Relaxed structures from a DFT study of Fe on Hf's site in HfZrO4 (P-1)

They can include metastable forms and reference structures, such as a clean host or a free molecule. Learned potentials proposed many of the starting structures, and made any amorphous part.

A periodic cell (FeHf11O48Zr12, charge +3, atomic moments summing to 4.6 μB), relaxed in r2SCAN with forces of up to 0.21 eV/Å left:
72
Lattice="-6.0065 5.1987 -5.2178 -6.0416 -5.2094 -5.2139 -3.3502 0.0228 10.493" pbc="T T T"
O -8.58 -0.853 -7.094
Zr -10.289 0.201 -6.665
Hf -7.366 -2.354 -6.309
Hf -7.349 2.794 -6.316
O -9.064 1.706 -6.023
O -10.932 -1.271 -5.309
O -6.245 1.258 -5.125
O -6.163 -3.813 -4.998
O -11.383 1.291 -5.05
O -8.135 -1.671 -4.478
O -8.121 3.483 -4.436
Hf -9.834 -2.789 -4.1
Hf -9.803 2.39 -4.119
Zr -6.882 -0.259 -3.71
Zr -12.059 -0.201 -3.656
O -8.612 0.885 -3.415
O -5.358 -1.714 -2.887
O -10.464 -1.333 -2.686
O -5.337 3.819 -2.72
O -5.795 1.282 -2.479
O -10.928 1.373 -2.457
O -6.056 -4.066 -2.256
O -7.584 -0.873 -1.798
O -2.526 -0.913 -1.839
O -7.641 4.325 -1.791
O -12.776 -0.832 -1.734
Zr -9.345 0.23 -1.502
Zr -4.19 0.243 -1.485
Zr -14.517 0.214 -1.441
Hf -6.439 2.795 -1.072
Hf -6.494 -2.39 -1.027
O -3 1.72 -0.784
O -8.181 1.766 -0.786
O -8.206 -3.46 -0.731
O -4.912 -1.259 -0.147
O -10.033 -1.228 -0.056
O -10.533 1.331 0.145
O -5.34 1.319 0.138
O -7.238 -1.693 0.84
O -12.405 -1.635 0.84
O -7.225 3.518 0.811
Hf -8.944 -2.779 1.149
Hf -8.934 2.431 1.118
Zr -11.147 -0.176 1.528
Zr -6.018 -0.185 1.522
Zr -0.903 -0.215 1.495
O -7.747 0.928 1.82
O -2.61 0.923 1.822
O -13.162 1.163 1.791
O -7.752 -4.249 1.903
O -9.613 -1.31 2.539
O -4.431 -1.326 2.502
O -9.546 3.89 2.54
O -10.083 1.382 2.742
O -10.098 -3.842 2.82
O -4.927 1.388 2.76
O -6.741 -0.855 3.446
Zr -8.448 0.27 3.723
Zr -3.376 0.269 3.732
Hf -5.525 -2.357 4.112
Hf -5.552 2.856 4.177
O -7.322 -3.371 4.479
O -7.267 1.779 4.458
O -9.043 -1.286 5.14
O -4.086 -1.237 5.157
O -9.156 3.964 5.152
O -4.479 1.34 5.395
O -6.456 -1.709 6.033
Fe -7.962 -2.666 6.093
Hf -8.045 2.412 6.353
Zr -5.12 -0.147 6.805
O -6.857 0.907 7.065

A periodic cell (FeHf11O48Zr12, charge +1, net moment 3 μB), relaxed in HSE06 with forces of up to 0.22 eV/Å left:
72
Lattice="-6.0065 5.1987 -5.2178 -6.0416 -5.2094 -5.2139 -3.3502 0.0228 10.493" pbc="T T T"
O -8.597 -0.844 -7.118
Zr -10.328 0.234 -6.683
Hf -7.374 -2.347 -6.318
Hf -7.358 2.8 -6.292
O -9.065 1.697 -6.001
O -10.946 -1.263 -5.31
O -6.231 1.236 -5.105
O -6.136 -3.83 -4.991
O -11.353 1.283 -4.995
O -8.134 -1.671 -4.49
O -8.092 3.503 -4.435
Hf -9.828 -2.813 -4.1
Hf -9.758 2.373 -4.099
Zr -6.86 -0.296 -3.702
Zr -12.057 -0.214 -3.642
O -8.575 0.871 -3.373
O -5.317 -1.656 -2.901
O -10.475 -1.345 -2.691
O -5.339 3.796 -2.707
O -5.784 1.258 -2.466
O -10.897 1.343 -2.423
O -6.009 -4.11 -2.224
O -7.59 -0.93 -1.831
O -2.524 -0.908 -1.842
O -7.724 4.223 -1.819
O -12.784 -0.848 -1.74
Zr -9.313 0.208 -1.499
Zr -4.194 0.22 -1.487
Zr -14.512 0.21 -1.426
Hf -6.462 -2.464 -1.077
Hf -6.463 2.802 -1.068
O -3.006 1.699 -0.778
O -8.214 -3.499 -0.713
O -8.162 1.688 -0.729
O -4.909 -1.27 -0.159
O -10.032 -1.241 -0.065
O -10.513 1.306 0.167
O -5.333 1.287 0.152
O -12.384 -1.651 0.836
O -7.225 -1.71 0.813
O -7.223 3.519 0.818
Hf -8.927 -2.799 1.147
Hf -8.923 2.398 1.14
Zr -11.162 -0.184 1.534
Zr -6.027 -0.224 1.519
Zr -0.862 -0.189 1.575
O -13.087 1.145 1.761
O -7.733 -4.26 1.937
O -7.726 0.908 1.856
O -2.585 0.924 1.852
O -9.624 -1.312 2.524
O -4.455 -1.34 2.496
O -9.552 3.891 2.552
O -10.083 -3.863 2.829
O -10.056 1.364 2.766
O -4.91 1.355 2.77
O -6.751 -0.877 3.427
Zr -3.339 0.237 3.724
Zr -8.439 0.25 3.733
Hf -5.526 -2.363 4.123
Hf -5.552 2.836 4.178
O -7.314 -3.396 4.506
O -7.273 1.751 4.471
O -9.055 -1.296 5.127
O -4.083 -1.248 5.163
O -9.139 3.97 5.169
O -4.481 1.309 5.414
O -6.437 -1.727 6.03
Fe -7.921 -2.704 6.126
Hf -8.034 2.394 6.365
Zr -5.128 -0.169 6.818
O -6.833 0.903 7.089

A periodic cell (FeHf11O48Zr12, net moment 4 μB), relaxed in HSE06 with forces of up to 0.18 eV/Å left:
72
Lattice="-6.0065 5.1987 -5.2178 -6.0416 -5.2094 -5.2139 -3.3502 0.0228 10.493" pbc="T T T"
O -8.576 -0.861 -7.068
Zr -10.307 0.26 -6.724
Hf -7.371 -2.35 -6.303
Hf -7.345 2.808 -6.286
O -9.06 1.722 -6.003
O -10.939 -1.263 -5.326
O -6.241 1.253 -5.097
O -6.097 -3.849 -5.01
O -11.357 1.281 -5.028
O -8.118 -1.705 -4.447
O -8.075 3.497 -4.41
Hf -9.825 -2.821 -4.123
Hf -9.767 2.377 -4.1
Zr -6.863 -0.28 -3.67
Zr -12.047 -0.22 -3.675
O -8.59 0.877 -3.371
O -10.478 -1.351 -2.705
O -5.349 -1.398 -2.699
O -5.333 3.833 -2.715
O -10.917 1.341 -2.453
O -5.798 1.325 -2.472
O -5.962 -3.999 -2.308
O -12.777 -0.864 -1.763
O -7.664 -0.916 -1.793
O -2.521 -0.896 -1.827
O -7.685 4.279 -1.79
Zr -14.486 0.211 -1.463
Zr -9.344 0.211 -1.496
Zr -4.252 0.176 -1.511
Hf -6.449 -2.411 -1.072
Hf -6.458 2.813 -1.068
O -8.181 1.719 -0.751
O -3.012 1.699 -0.788
O -8.222 -3.463 -0.748
O -4.892 -1.268 -0.081
O -10.048 -1.247 -0.068
O -5.352 1.272 0.139
O -10.51 1.299 0.16
O -12.371 -1.697 0.845
O -7.217 -1.721 0.843
O -7.208 3.484 0.829
Hf -8.936 -2.797 1.133
Hf -8.924 2.387 1.136
Zr -6.022 -0.219 1.545
Zr -11.201 -0.18 1.551
Zr -0.854 -0.178 1.576
O -7.774 -4.329 1.843
O -7.739 0.886 1.849
O -2.594 0.904 1.841
O -12.99 0.982 1.792
O -9.612 -1.326 2.535
O -4.44 -1.344 2.527
O -9.56 3.871 2.55
O -10.084 -3.869 2.82
O -4.912 1.349 2.764
O -10.058 1.359 2.775
O -6.737 -0.85 3.464
Zr -3.336 0.244 3.739
Zr -8.465 0.236 3.75
Hf -5.534 -2.382 4.119
Hf -5.555 2.831 4.173
O -7.277 -3.435 4.363
O -7.291 1.759 4.459
O -9.096 -1.262 5.151
O -4.08 -1.244 5.178
O -9.132 3.982 5.164
O -4.486 1.297 5.405
Fe -7.894 -2.798 6.094
O -6.424 -1.794 6.056
Hf -8.039 2.401 6.364
Zr -5.135 -0.18 6.821
O -6.854 0.876 7.065

A periodic cell (FeHf11O48Zr12, charge -1, net moment 5 μB), relaxed in HSE06 with forces of up to 0.12 eV/Å left:
72
Lattice="-6.0065 5.1987 -5.2178 -6.0416 -5.2094 -5.2139 -3.3502 0.0228 10.493" pbc="T T T"
O -8.556 -0.884 -7.035
Zr -10.269 0.24 -6.731
Hf -7.341 -2.396 -6.285
Hf -7.338 2.821 -6.29
O -9.055 1.727 -5.994
O -10.938 -1.268 -5.32
O -6.266 -3.918 -5.093
O -6.248 1.278 -5.089
O -11.363 1.277 -5.046
O -8.131 -1.723 -4.417
O -8.078 3.494 -4.406
Hf -9.837 -2.826 -4.123
Hf -9.783 2.384 -4.097
Zr -6.879 -0.273 -3.697
Zr -12.053 -0.215 -3.663
O -8.607 0.875 -3.381
O -5.334 -1.404 -2.734
O -10.479 -1.348 -2.704
O -5.326 3.84 -2.72
O -5.806 1.328 -2.476
O -5.895 -3.942 -2.392
O -10.925 1.342 -2.443
O -12.784 -0.869 -1.762
O -7.651 -0.905 -1.798
O -2.514 -0.878 -1.807
O -7.655 4.304 -1.792
Zr -9.35 0.219 -1.491
Zr -4.24 0.198 -1.516
Zr -14.498 0.262 -1.438
Hf -6.452 -2.41 -1.084
Hf -6.456 2.822 -1.074
O -8.203 -3.477 -0.761
O -8.171 1.72 -0.763
O -3.049 1.72 -0.795
O -10.042 -1.261 -0.085
O -4.897 -1.272 -0.1
O -5.367 1.266 0.136
O -10.489 1.28 0.168
O -12.357 -1.715 0.846
O -7.222 -1.72 0.823
O -7.201 3.486 0.83
Hf -8.946 -2.805 1.125
Hf -8.925 2.395 1.13
Zr -6.033 -0.225 1.542
Zr -0.854 -0.168 1.53
Zr -11.198 -0.193 1.571
O -7.742 0.89 1.843
O -2.612 0.89 1.828
O -7.754 -4.305 1.856
O -12.914 0.924 1.863
O -9.596 -1.325 2.525
O -4.457 -1.341 2.518
O -9.565 3.871 2.542
O -10.065 -3.842 2.779
O -10.052 1.363 2.785
O -4.923 1.352 2.756
O -6.763 -0.866 3.444
Zr -3.338 0.227 3.725
Zr -8.485 0.228 3.755
Hf -5.587 -2.376 4.182
Hf -5.566 2.83 4.167
O -7.292 -3.458 4.465
O -7.288 1.741 4.464
O -4.004 -1.257 5.139
O -9.168 -1.216 5.133
O -9.109 3.963 5.161
O -4.478 1.282 5.376
O -6.323 -1.712 6.064
Fe -7.925 -2.791 6.315
Hf -8.037 2.401 6.365
Zr -5.142 -0.217 6.781
O -6.851 0.893 7.079

A periodic cell (FeHf11O48Zr12, charge -2, net moment 4 μB), relaxed in HSE06:
72
Lattice="-6.0065 5.1987 -5.2178 -6.0416 -5.2094 -5.2139 -3.3502 0.0228 10.493" pbc="T T T"
O -8.54 -0.894 -7.006
Zr -10.246 0.247 -6.75
Hf -7.335 -2.408 -6.281
Hf -7.332 2.83 -6.286
O -9.05 1.74 -5.989
O -10.938 -1.265 -5.319
O -6.357 -3.974 -5.159
O -6.25 1.285 -5.081
O -11.359 1.286 -5.043
O -8.125 -1.738 -4.396
O -8.067 3.492 -4.397
Hf -9.835 -2.825 -4.127
Hf -9.78 2.388 -4.091
Zr -6.883 -0.273 -3.684
Zr -12.05 -0.212 -3.666
O -8.609 0.877 -3.379
O -10.479 -1.35 -2.71
O -5.367 -1.338 -2.663
O -5.32 3.84 -2.719
O -5.814 1.345 -2.475
O -5.911 -3.942 -2.378
O -10.923 1.34 -2.447
O -12.78 -0.873 -1.765
O -7.679 -0.911 -1.788
O -2.505 -0.865 -1.791
O -7.649 4.305 -1.79
Zr -9.36 0.22 -1.487
Zr -4.247 0.194 -1.52
Zr -14.498 0.27 -1.445
Hf -6.45 -2.402 -1.08
Hf -6.452 2.829 -1.075
O -8.206 -3.471 -0.77
O -8.166 1.719 -0.765
O -3.073 1.743 -0.806
O -10.041 -1.271 -0.094
O -4.889 -1.272 -0.077
O -5.373 1.261 0.135
O -10.481 1.277 0.169
O -7.22 -1.723 0.828
O -7.19 3.475 0.834
O -12.34 -1.743 0.852
Hf -8.953 -2.805 1.119
Hf -8.923 2.397 1.129
Zr -6.032 -0.225 1.549
Zr -0.84 -0.155 1.522
Zr -11.212 -0.191 1.591
O -7.763 -4.323 1.824
O -7.742 0.888 1.838
O -2.62 0.878 1.815
O -12.879 0.853 1.895
O -9.579 -1.326 2.526
O -4.457 -1.341 2.525
O -9.56 3.866 2.544
O -10.055 -3.822 2.756
O -10.046 1.368 2.793
O -4.924 1.353 2.751
O -6.764 -0.86 3.445
Zr -3.331 0.225 3.721
Zr -8.493 0.227 3.755
Hf -5.605 -2.374 4.204
Hf -5.567 2.827 4.164
O -7.295 -3.464 4.406
O -7.289 1.74 4.46
O -3.948 -1.258 5.127
O -9.199 -1.191 5.125
O -9.091 3.951 5.164
O -4.478 1.275 5.361
O -6.249 -1.683 6.046
Fe -7.997 -2.77 6.312
Hf -8.033 2.399 6.368
Zr -5.139 -0.228 6.772
O -6.86 0.888 7.078

A periodic cell (FeHf11O48Zr12, charge -3, net moment 3 μB), relaxed in HSE06 with forces of up to 0.13 eV/Å left:
72
Lattice="-6.0065 5.1987 -5.2178 -6.0416 -5.2094 -5.2139 -3.3502 0.0228 10.493" pbc="T T T"
O -8.498 -0.845 -7.02
Zr -10.292 0.301 -6.808
Hf -7.335 -2.378 -6.309
Hf -7.337 2.843 -6.287
O -9.003 1.754 -5.969
O -10.95 -1.252 -5.316
O -6.372 -3.96 -5.213
O -6.234 1.299 -5.089
O -11.375 1.307 -5.049
O -8.124 -1.729 -4.414
O -8.059 3.503 -4.405
Hf -9.836 -2.807 -4.147
Hf -9.763 2.395 -4.115
Zr -6.877 -0.268 -3.7
Zr -12.04 -0.2 -3.688
O -8.596 0.888 -3.383
O -10.469 -1.34 -2.717
O -5.355 -1.288 -2.677
O -5.321 3.838 -2.73
O -6.035 -3.895 -2.474
O -10.913 1.345 -2.459
O -5.809 1.363 -2.486
O -12.78 -0.866 -1.787
O -7.672 -0.899 -1.8
O -2.495 -0.838 -1.804
O -7.644 4.321 -1.803
Zr -9.346 0.231 -1.497
Zr -4.239 0.214 -1.533
Hf -6.413 -2.397 -1.107
Hf -6.445 2.849 -1.089
O -8.198 -3.466 -0.786
O -8.161 1.732 -0.778
O -3.083 1.782 -0.839
O -10.038 -1.258 -0.106
O -4.863 -1.255 -0.089
O -5.372 1.272 0.119
O -10.474 1.292 0.155
O -12.34 -1.73 0.834
O -7.208 -1.706 0.809
O -7.198 3.49 0.818
Hf -8.941 -2.793 1.091
Hf -8.922 2.412 1.112
Zr -6.025 -0.215 1.533
Zr -0.825 -0.135 1.5
Zr -11.213 -0.177 1.591
O -7.759 -4.311 1.802
O -12.888 0.862 1.845
O -7.735 0.903 1.821
O -2.653 0.875 1.783
O -9.55 -1.313 2.505
O -4.459 -1.335 2.51
O -9.561 3.886 2.517
O -10.052 -3.8 2.719
O -4.936 1.371 2.735
O -10.035 1.389 2.776
O -6.76 -0.848 3.431
Zr -8.491 0.242 3.74
Zr -3.327 0.244 3.695
Zr -8.495 -4.91 3.752
Hf -5.611 -2.367 4.195
Hf -5.568 2.845 4.15
O -7.29 -3.459 4.379
O -7.281 1.747 4.444
O -9.197 -1.174 5.107
O -3.946 -1.244 5.107
O -9.071 3.965 5.141
O -4.477 1.289 5.338
O -6.247 -1.673 6.035
Fe -8.021 -2.781 6.353
Hf -8.033 2.415 6.355
Zr -5.136 -0.213 6.75
O -6.853 0.906 7.06

A periodic cell (FeHf11O48Zr12, charge +4), relaxed in HSE06 with forces of up to 0.28 eV/Å left:
72
Lattice="-6.0065 5.1987 -5.2178 -6.0416 -5.2094 -5.2139 -3.3502 0.0228 10.493" pbc="T T T"
O -8.553 -0.871 -7.076
Zr -10.22 0.1 -6.61
Hf -7.382 2.793 -6.332
Hf -7.283 -2.318 -6.239
O -9.089 1.68 -6.042
O -10.918 -1.274 -5.278
O -11.419 1.263 -5.079
O -6.267 1.373 -5.095
O -6.012 -3.851 -5.039
O -8.157 -1.62 -4.459
O -8.175 3.548 -4.479
Hf -9.86 2.417 -4.162
Hf -9.807 -2.781 -4.044
Zr -6.993 -0.111 -3.772
Zr -12.072 -0.219 -3.643
O -8.647 0.93 -3.423
O -5.265 -2.572 -3.025
O -10.459 -1.318 -2.655
O -5.333 3.947 -2.703
O -5.762 1.32 -2.462
O -10.918 1.365 -2.482
O -5.828 -3.654 -2.425
O -7.48 -0.857 -1.87
O -2.61 -0.943 -1.889
O -7.653 4.317 -1.822
O -12.784 -0.865 -1.749
Zr -14.53 0.123 -1.498
Zr -9.35 0.232 -1.507
Zr -4.134 0.349 -1.42
Hf -6.478 2.81 -1.046
Hf -6.618 -2.342 -0.824
O -8.183 1.723 -0.768
O -8.23 -3.5 -0.667
O -2.916 1.693 -0.687
O -4.949 -1.226 -0.186
O -9.968 -1.255 -0.051
O -10.524 1.279 0.131
O -5.316 1.34 0.181
O -7.235 3.514 0.805
O -7.255 -1.696 0.948
O -12.341 -1.644 0.862
Hf -8.938 2.402 1.122
Hf -8.984 -2.855 1.215
Zr -0.976 -0.257 1.516
Zr -11.019 -0.25 1.531
Zr -6.034 -0.123 1.583
O -12.994 0.917 1.631
O -7.767 -4.322 1.888
O -7.748 0.927 1.866
O -2.536 0.98 1.912
O -4.446 -1.309 2.487
O -9.597 3.868 2.546
O -9.571 -1.353 2.58
O -10.114 -3.889 2.827
O -10.086 1.343 2.754
O -4.896 1.367 2.79
O -6.722 -0.805 3.5
Zr -3.359 0.238 3.757
Zr -8.447 0.28 3.793
Hf -5.522 -2.344 4.072
Hf -5.547 2.841 4.202
O -7.294 -3.446 4.374
O -7.279 1.787 4.507
O -4.132 -1.249 5.18
O -9.166 -1.124 5.188
O -9.188 3.98 5.166
O -4.5 1.305 5.42
Fe -7.729 -3.099 6.042
O -6.534 -1.878 6.004
Hf -8.023 2.458 6.368
Zr -5.167 -0.152 6.824
O -6.866 0.906 7.103

A periodic cell (FeHf11O48Zr12, charge +4, net moment 2 μB), relaxed in HSE06 with forces of up to 0.18 eV/Å left:
72
Lattice="-6.0065 5.1987 -5.2178 -6.0416 -5.2094 -5.2139 -3.3502 0.0228 10.493" pbc="T T T"
O -8.561 -0.859 -7.052
Zr -10.208 0.125 -6.697
Hf -7.38 2.761 -6.357
Hf -7.269 -2.368 -6.25
O -9.104 1.686 -6.039
O -10.894 -1.244 -5.303
O -6.064 -3.923 -5.064
O -6.262 1.23 -5.131
O -11.437 1.29 -5.112
O -8.082 -1.637 -4.456
O -8.155 3.497 -4.474
Hf -9.858 2.405 -4.163
Hf -9.791 -2.758 -4.052
Zr -12.069 -0.21 -3.654
Zr -7.009 -0.111 -3.713
O -8.636 0.923 -3.409
O -5.419 -2.482 -2.929
O -10.447 -1.306 -2.664
O -5.349 3.92 -2.726
O -5.765 1.305 -2.458
O -10.911 1.368 -2.496
O -5.975 -3.547 -2.441
O -2.591 -0.939 -1.856
O -12.783 -0.88 -1.76
O -7.52 -0.84 -1.821
O -7.629 4.341 -1.824
Zr -14.537 0.102 -1.498
Zr -9.364 0.233 -1.479
Zr -4.121 0.351 -1.414
Hf -6.46 2.828 -1.048
O -8.163 1.723 -0.762
Hf -6.652 -2.299 -0.734
O -2.925 1.728 -0.713
O -8.255 -3.473 -0.64
O -4.955 -1.201 -0.149
O -10.012 -1.242 -0.029
O -10.504 1.289 0.117
O -5.295 1.361 0.184
O -7.216 3.524 0.802
O -12.357 -1.684 0.875
O -7.293 -1.656 1.004
Hf -8.917 2.397 1.12
Hf -9.031 -2.843 1.242
Zr -0.967 -0.296 1.472
Zr -11.128 -0.187 1.523
Zr -5.994 -0.103 1.599
O -13.089 0.969 1.64
O -7.768 -4.304 1.903
O -7.712 0.947 1.899
O -2.521 0.976 1.883
O -4.419 -1.306 2.487
O -9.593 3.868 2.532
O -9.61 -1.329 2.613
O -10.075 1.342 2.732
O -10.117 -3.891 2.827
O -4.871 1.378 2.789
O -6.685 -0.802 3.504
Zr -8.42 0.24 3.764
Zr -3.328 0.248 3.755
Hf -5.474 -2.337 4.076
Hf -5.552 2.835 4.207
O -7.261 -3.447 4.337
O -7.28 1.762 4.501
O -9.183 3.894 5.141
O -8.956 -1.351 5.247
O -4.069 -1.246 5.156
O -4.516 1.291 5.431
Fe -7.81 -2.922 5.891
O -6.438 -1.857 6.025
Hf -8.021 2.42 6.352
Zr -5.185 -0.2 6.796
O -6.879 0.869 7.106

A periodic cell (FeHf11O48Zr12, charge -4), relaxed in HSE06 with forces of up to 0.10 eV/Å left:
72
Lattice="-6.0065 5.1987 -5.2178 -6.0416 -5.2094 -5.2139 -3.3502 0.0228 10.493" pbc="T T T"
O -8.583 -0.935 -7.088
Zr -10.25 0.271 -6.877
Hf -7.354 -2.385 -6.319
Hf -7.378 2.805 -6.305
O -9.054 1.685 -5.942
O -6.562 -3.967 -5.26
O -10.946 -1.243 -5.311
O -11.388 1.307 -5.07
O -6.245 1.281 -5.069
O -8.162 -1.704 -4.425
O -8.091 3.466 -4.421
Hf -9.831 -2.815 -4.139
Hf -9.785 2.378 -4.092
Zr -6.874 -0.288 -3.699
Zr -12.046 -0.193 -3.667
O -8.6 0.889 -3.358
O -10.493 -1.348 -2.714
O -5.293 3.801 -2.682
O -5.425 -1.217 -2.574
O -5.892 -3.874 -2.459
O -5.83 1.369 -2.483
O -10.931 1.33 -2.445
O -7.758 -0.971 -1.821
O -12.805 -0.931 -1.791
O -2.521 -0.861 -1.791
O -7.625 4.307 -1.803
Zr -9.354 0.236 -1.496
Zr -4.259 0.206 -1.528
Zr -14.518 0.241 -1.337
Hf -6.434 -2.363 -1.093
Hf -6.43 2.846 -1.074
O -8.162 -3.509 -0.751
O -8.134 1.704 -0.756
O -3.12 1.783 -0.818
O -10.048 -1.272 -0.115
O -4.874 -1.268 -0.054
O -5.386 1.261 0.139
O -10.444 1.282 0.169
O -12.365 -1.7 0.819
O -7.237 -1.67 0.78
O -7.205 3.513 0.823
Hf -8.925 -2.825 1.118
Hf -8.906 2.407 1.131
Zr -0.787 -0.163 1.48
Zr -11.166 -0.206 1.565
Zr -6.017 -0.231 1.556
O -2.625 0.909 1.823
O -7.703 -4.247 1.899
O -7.701 0.921 1.852
O -12.612 1.067 2.007
O -9.564 -1.311 2.483
O -4.461 -1.337 2.534
O -9.585 3.856 2.529
O -10.033 -3.798 2.728
O -4.934 1.346 2.757
O -9.998 1.354 2.803
O -6.816 -0.936 3.395
Zr -3.31 0.214 3.7
Zr -8.49 0.227 3.767
Hf -5.568 2.83 4.155
Hf -5.665 -2.37 4.288
O -7.248 1.685 4.494
O -7.252 -3.578 4.575
O -3.902 -1.267 5.114
O -9.297 -1.134 5.062
O -9.14 3.829 5.12
O -4.451 1.281 5.351
O -6.241 -1.554 5.996
Fe -8.222 -3.819 6.276
Hf -8.048 2.397 6.369
Zr -5.122 -0.207 6.775
O -6.839 0.937 7.107

A periodic cell (FeHf11O48Zr12, charge -4, net moment 2 μB), relaxed in HSE06:
72
Lattice="-6.0065 5.1987 -5.2178 -6.0416 -5.2094 -5.2139 -3.3502 0.0228 10.493" pbc="T T T"
O -8.571 -0.953 -7.077
Zr -10.268 0.286 -6.892
Hf -7.351 -2.39 -6.311
Hf -7.36 2.817 -6.292
O -9.048 1.713 -5.959
O -6.524 -4.024 -5.28
O -10.944 -1.246 -5.316
O -6.238 1.275 -5.063
O -11.375 1.314 -5.036
O -8.141 -1.728 -4.411
O -8.074 3.476 -4.415
Hf -9.834 -2.815 -4.137
Hf -9.776 2.374 -4.096
Zr -6.869 -0.291 -3.686
Zr -12.032 -0.201 -3.683
O -8.588 0.888 -3.36
O -10.485 -1.35 -2.71
O -5.311 3.807 -2.687
O -5.42 -1.237 -2.574
O -10.916 1.331 -2.45
O -5.824 1.363 -2.477
O -6.022 -3.891 -2.332
O -7.75 -0.953 -1.807
O -12.797 -0.917 -1.793
O -2.519 -0.869 -1.799
O -7.654 4.289 -1.792
Zr -9.358 0.236 -1.495
Zr -4.256 0.2 -1.524
Zr -14.514 0.241 -1.426
Hf -6.452 -2.357 -1.061
Hf -6.433 2.843 -1.073
O -8.21 -3.478 -0.751
O -8.137 1.699 -0.752
O -3.105 1.765 -0.808
O -10.04 -1.277 -0.104
O -4.872 -1.26 -0.043
O -5.385 1.264 0.136
O -10.448 1.28 0.165
O -12.364 -1.692 0.82
O -7.236 -1.688 0.825
O -7.188 3.484 0.828
Hf -8.941 -2.833 1.116
Hf -8.907 2.403 1.131
Zr -0.822 -0.155 1.524
Zr -11.134 -0.223 1.583
Zr -6.016 -0.22 1.561
O -7.753 -4.333 1.809
O -7.71 0.913 1.849
O -2.638 0.901 1.825
O -12.577 1.042 1.977
O -9.541 -1.319 2.509
O -4.461 -1.346 2.541
O -9.581 3.86 2.533
O -10.044 -3.798 2.714
O -9.989 1.359 2.815
O -4.937 1.354 2.752
O -6.774 -0.87 3.418
Zr -3.326 0.222 3.714
Zr -8.482 0.225 3.779
Hf -5.651 -2.365 4.248
Hf -5.569 2.832 4.157
O -7.282 -3.489 4.337
O -7.257 1.703 4.491
O -3.897 -1.254 5.131
O -9.272 -1.165 5.088
O -9.105 3.862 5.131
O -4.484 1.277 5.348
O -6.25 -1.591 5.99
Fe -8.196 -3.708 6.301
Hf -8.046 2.406 6.369
Zr -5.144 -0.227 6.763
O -6.845 0.932 7.104

A periodic cell (FeHf11O48Zr12, charge +4, net moment 6 μB), relaxed in HSE06 with forces of up to 0.12 eV/Å left:
72
Lattice="-6.0065 5.1987 -5.2178 -6.0416 -5.2094 -5.2139 -3.3502 0.0228 10.493" pbc="T T T"
O -8.593 -0.853 -7.107
Zr -10.284 0.178 -6.667
Hf -7.347 -2.349 -6.306
Hf -7.359 2.757 -6.314
O -9.073 1.661 -5.989
O -10.949 -1.267 -5.299
O -6.217 1.175 -5.113
O -6.138 -3.858 -4.969
O -11.403 1.277 -5.046
O -8.128 -1.594 -4.474
O -8.09 3.398 -4.384
Hf -9.853 2.426 -4.153
Hf -9.814 -2.781 -4.091
Zr -6.722 -0.373 -3.686
Zr -12.068 -0.212 -3.642
O -8.521 0.872 -3.42
O -5.345 -1.802 -2.864
O -10.442 -1.31 -2.68
O -5.356 3.798 -2.723
O -5.791 1.239 -2.465
O -10.869 1.35 -2.481
O -6.085 -4.077 -2.252
O -7.591 -0.885 -1.819
O -2.514 -0.906 -1.802
O -12.775 -0.832 -1.745
O -7.614 4.362 -1.749
Zr -4.141 0.269 -1.46
Zr -14.521 0.186 -1.44
Zr -9.365 0.176 -1.442
Hf -6.45 2.777 -1.072
Hf -6.511 -2.38 -1.014
O -8.22 1.749 -0.835
O -2.98 1.738 -0.762
O -8.215 -3.442 -0.702
O -4.879 -1.266 -0.114
O -10.042 -1.236 -0.035
O -10.539 1.295 0.143
O -5.311 1.293 0.143
O -12.394 -1.668 0.835
O -7.245 -1.608 0.845
O -7.211 3.418 0.868
Hf -9.015 2.497 1.081
Hf -8.945 -2.791 1.175
Zr -0.921 -0.252 1.509
Zr -11.174 -0.195 1.538
Zr -5.906 -0.218 1.535
O -2.613 0.898 1.826
O -7.685 0.961 1.783
O -13.151 1.104 1.795
O -7.733 -4.259 1.918
O -4.416 -1.329 2.513
O -9.574 3.905 2.528
O -9.61 -1.289 2.552
O -10.016 1.364 2.73
O -10.082 -3.848 2.828
O -4.919 1.375 2.762
O -6.739 -0.856 3.418
Zr -3.327 0.277 3.74
Zr -8.451 0.217 3.778
Hf -5.547 -2.367 4.108
Hf -5.567 2.84 4.181
O -7.289 1.754 4.415
O -7.318 -3.418 4.506
O -9.173 3.931 5.143
O -9 -1.338 5.155
O -4.094 -1.241 5.152
O -4.474 1.312 5.413
O -6.428 -1.771 6.041
Fe -7.905 -2.762 6.111
Hf -8.045 2.405 6.35
Zr -5.151 -0.152 6.816
O -6.867 0.881 7.088
